{"formula": "t-ZrO2", "case": "C incorporated on the Zr sublattice", "xc": "DFT (r2SCAN)", "closest carbon–oxygen distance, charge state +4 [Å]": 1.28, "off-centre displacement of the C atom at charge +4 [Å]": 1.30, "closest carbon–oxygen distance, charge state +2 [Å]": 1.27, "off-centre displacement of the C atom at charge +2 [Å]": 1.26, "closest carbon–oxygen distance, charge state 0 [Å]": 1.30, "off-centre displacement of the C atom at charge 0 [Å]": 0.73}